Computed values

adsorption system of AsH3 on hydroxylated In2O3(111) (bixbyite), 3.4 bridging OH nm^-2, coverage 0.56 per nm², intact / r²SCAN+rVV10 / adsorbate net charge from Bader analysis 0.10 e / adsorbate-induced shift of the vacuum level -0.13 eV
adsorbed CH2CHCH2 on Ir(100) / rev-vdW-DF2 / q_ads (Bader) -0.13 e / work-function difference between the surface with and without the adsorbate, one adsorbate per 1.19 nm² -0.55 eV / highest unscaled harmonic adsorbate frequency ω_max 3020 cm^-1
Cp adsorbed on Al-terminated Ni2Al3(10-11) / rev-vdW-DF2 / q_ads (Bader) -1.93 e / work-function difference between the surface with and without the adsorbate, one adsorbate per 1.21 nm² -0.03 eV / highest unscaled harmonic adsorbate frequency ω_max 3091 cm^-1
Al(CH3)3(ads) on RuAl(100) (Al-term., 1.9 PF3/nm² preadsorbed), 1.07 nm² cell / rev-vdW-DF2 (remark: an adsorbed state may be short-lived) / q_ads (Bader) -0.24 e / change in work function due to adsorption -0.32 eV / highest unscaled harmonic adsorbate frequency ω_max 3003 cm^-1
CH2CHCH2 on Al/Ir-terminated IrAl(110) with 3.9 preadsorbed Al atoms/nm², 1.02 nm² cell / rev-vdW-DF2 / q_ads (Bader) -0.87 e / change in work function due to adsorption -0.69 eV / highest unscaled harmonic adsorbate frequency ω_max 3054 cm^-1
CH3C(CH3)NCCH3(ads) on NiAl(100) with Al termination / rev-vdW-DF2 / q_ads (Bader) -2.35 e / work-function difference between the surface with and without the adsorbate, one adsorbate per 1.0 nm² -0.22 eV / highest unscaled harmonic adsorbate frequency ω_max 2994 cm^-1
Zr(CH3)F3 adsorbed on Al-terminated D023-ZrAl3(110) / rev-vdW-DF2 / q_ads (Bader) -1.78 e / work-function difference between the surface with and without the adsorbate, one adsorbate per 1.47 nm² -0.24 eV / highest unscaled harmonic adsorbate frequency ω_max 2971 cm^-1
MoCl5 adsorbate on a substrate-free WSe2 monolayer, coverage 0.66 per nm², intact / r²SCAN+rVV10 (remark: the gap nearly closes, so it's sensitive to the cell and method) / adsorbate net charge from Bader analysis -0.25 e / adsorbate-induced shift of the vacuum level 0.49 eV / absolute value of the Hirshfeld magnetic moment on the adsorbate 1.22 μB
Ru(Me-amd)2(CO)2 adsorbed on Ru(0001) precovered with 15.7 Zn per nm², 1.59 nm² cell, Me-amd: N,N'-dimethylacetamidinate / rev-vdW-DF2 / q_ads (Bader) -0.07 e / change in work function due to adsorption -0.35 eV / highest unscaled harmonic adsorbate frequency ω_max 3046 cm^-1
Cp adsorbed on Cu(111) / rev-vdW-DF2 / q_ads (Bader) -0.28 e / work-function difference between the surface with and without the adsorbate, one adsorbate per 0.9 nm² -0.74 eV / highest unscaled harmonic adsorbate frequency ω_max 3120 cm^-1
SiH4_ad on the NiSi(111) facet terminated by both Ni and Si and already bearing CO at a surface density of 8.6 nm⁻², 1.16 nm² cell / rev-vdW-DF2 (remark: the surface itself rearranges) / q_ads (Bader) 0.02 e / change in work function due to adsorption -0.07 eV / highest unscaled harmonic adsorbate frequency ω_max 2205 cm^-1
adsorbed SiHI2 on the Si-terminated tetragonal-phase WSi2(112) slab with a preadsorbed CH coverage of 6.4 nm⁻², 1.24 nm² cell / rev-vdW-DF2 (remark: the surface itself rearranges; the layer rearranges into a higher form than its reference, and a lower one may exist) / q_ads (Bader) -0.24 e / change in work function due to adsorption 0.46 eV / highest unscaled harmonic adsorbate frequency ω_max 2115 cm^-1
NO on amorphous HfO2 with fluorine at 6.7 per nm², coverage 0.84 per nm², intact / r²SCAN+rVV10 (remark: one small patch, and a learned potential made the glass; the surface is metastable, as it has a lower form) / adsorbate net charge from Bader analysis 0.05 e / adsorbate-induced shift of the vacuum level -0.33 eV / absolute value of the Hirshfeld magnetic moment on the adsorbate 0.92 μB
HNMe2 adsorbed on bare Nb(110), coverage 0.81 per nm², intact / r²SCAN+rVV10 / adsorbate net charge from Bader analysis -0.04 e / adsorbate-induced work function change -0.85 eV
SiMe3Cl adsorbed on AlN(10-10), with one F on each top Al and one H on each top N, coverage 1.08 per nm², intact / r²SCAN+rVV10 / adsorbate net charge from Bader analysis 0.04 e / adsorbate-induced shift of the vacuum level -0.83 eV
NH2NH adsorbed on Mo(110) precovered with 1.8 CH2CHCHCH2 per nm², 1.12 nm² cell / rev-vdW-DF2 (remark: the layer has a lower arrangement that the search missed) / q_ads (Bader) -0.51 e / change in work function due to adsorption -0.56 eV / highest unscaled harmonic adsorbate frequency ω_max 3337 cm^-1
HI adsorbed on a Rh(111) slab already carrying 2.5 Me-amd per nm², 1.57 nm² cell, Me-amd: N,N'-dimethylacetamidinate / rev-vdW-DF2 / q_ads (Bader) 0.04 e / change in work function due to adsorption 0.00 eV / highest unscaled harmonic adsorbate frequency ω_max 1421 cm^-1
Cu(hfac)2 adsorbed on Al-terminated θ-CuAl2(001) precovered with 10.9 H per nm², 1.83 nm² cell, hfac: hexafluoroacetylacetonate / rev-vdW-DF2 (remark: the surface itself rearranges; the layer rearranges into a higher form than its reference, and a lower one may exist; it may split as it lands) / q_ads (Bader) -4.76 e / change in work function due to adsorption 0.09 eV / highest unscaled harmonic adsorbate frequency ω_max 3101 cm^-1
Si2Cl6 adsorbed on Si-terminated CoSi2(111) precovered with 3.4 acac per nm², 1.49 nm² cell, acac: acetylacetonate / rev-vdW-DF2 (remark: the surface itself rearranges; the layer rearranges into a lower form than its reference; the layer has a lower arrangement that the search missed) / q_ads (Bader) -0.04 e / change in work function due to adsorption 0.16 eV / highest unscaled harmonic adsorbate frequency ω_max 579 cm^-1
CCHCHO adsorbed on Pt(111) / rev-vdW-DF2 / q_ads (Bader) -0.31 e / work-function difference between the surface with and without the adsorbate, one adsorbate per 1.29 nm² -0.67 eV / highest unscaled harmonic adsorbate frequency ω_max 3054 cm^-1
SiH3Cl on IrSi(011) (axes b < a < c), Si termination, precovered with 8.9 Cl per nm², 1.57 nm² cell / rev-vdW-DF2 / q_ads (Bader) 0.00 e / change in work function due to adsorption 0.19 eV / highest unscaled harmonic adsorbate frequency ω_max 2201 cm^-1
SiH3SiH2 on Si-terminated Mo3Si(110) with 17.0 O atoms per nm² preadsorbed, 1.35 nm² cell / rev-vdW-DF2 (remark: the surface itself rearranges; the layer rearranges into a lower form than its reference; the layer has a lower arrangement that the search missed; the search may have missed a lower arrangement of the layer; may include a further rebuilding of the surface) / q_ads (Bader) 0.52 e / change in work function due to adsorption -0.58 eV / highest unscaled harmonic adsorbate frequency ω_max 2199 cm^-1
SiH2I(ads) on NbSi2(10-12) (Si-term., 3.9 N(CH3)2/nm² preadsorbed), 1.53 nm² cell / rev-vdW-DF2 (remark: the layer rearranges into a higher form than its reference, and a lower one may exist) / q_ads (Bader) -0.81 e / change in work function due to adsorption 0.19 eV / highest unscaled harmonic adsorbate frequency ω_max 1555 cm^-1
atomic Ni on Si-terminated NiSi2(111) with 7.8 Si per nm² preadsorbed, 1.15 nm² cell / rev-vdW-DF2 / q_ads (Bader) -0.33 e / change in work function due to adsorption -0.01 eV / highest unscaled harmonic adsorbate frequency ω_max 207 cm^-1
PH3 on rutile GeO2(110) with a fluorinated surface of 5.6 terminal and 5.6 bridging F per nm², coverage 0.93 per nm², intact / r²SCAN+rVV10 / adsorbate net charge from Bader analysis 0.09 e / adsorbate-induced shift of the vacuum level -0.42 eV
SiF2N(CH3)2 on ZrSi2(021) (axes c < a < b), Si termination / rev-vdW-DF2 / q_ads (Bader) -0.30 e / work-function difference between the surface with and without the adsorbate, one adsorbate per 0.92 nm² -0.44 eV / highest unscaled harmonic adsorbate frequency ω_max 3026 cm^-1
Cp adsorbed on Si-terminated HfSi(210) (axes b < c < a) / rev-vdW-DF2 / q_ads (Bader) -0.52 e / work-function difference between the surface with and without the adsorbate, one adsorbate per 1.07 nm² -0.26 eV / highest unscaled harmonic adsorbate frequency ω_max 3154 cm^-1